{"formula": "GeSi2O6", "sg": "C222", "case": "uniaxial strain ε = -0.5% along [001]", "xc": "r²SCAN", "remark": "doubtful", "hole mass (harmonic mean over directions) [m_e]": 2.780}